Calculated properties

Within PBE0-D3(BJ), the gas-phase reaction BeF2 → BeF + F is found to have a Be-F bond length to the leaving ligand in the reactant of 1.378 angstrom, a total bond order to the leaving ligand (Wiberg-Mayer analysis) of 0.34, a relaxed bond stiffness (inverse compliance) of the bond being cleaved of 552 N/m, a Bader charge of the leaving ligand in the reactant of -0.88 e and a De (frozen fragment geometries) of 677 kJ/mol.